First-principles data

1. amorphous InGaZnO4 (cooled at 3 K/ps), Ga atom (bonded to 4 O; 2.96 Å from the defect) at interstitial H (charge -1; as H on metal; nearest metals Zn at 1.5 Å, Ga at 2.5 Å, Ga at 2.7 Å, In at 2.9 Å and Ga at 3.0 Å): LAK on r²SCAN geometries (remark: such values missed their lab check; a learned potential made the glass; usually not the lowest form at this charge; includes a lasting rearrangement of the glass) quadrupole coupling C_Q of ⁷¹Ga -13.0 MHz